DFT results

LAK on r²SCAN geometries predicts that an O atom (bonded to 2 In and 1 Ga; 2.97 Å from the defect) at an O vacancy (charge 0; the missing O was bonded to 2 Ga and 1 Zn; nearest metals Ga at 1.4 Å, Ga at 1.5 Å, Zn at 2.8 Å, In at 2.9 Å and In at 3.4 Å) in InGaZnO₄ (amorphous) (remark: such values missed their lab check; a learned potential made the glass; includes a lasting rearrangement of the glass) has a quadrupole coupling C_Q of ¹⁷O of 5.36 MHz.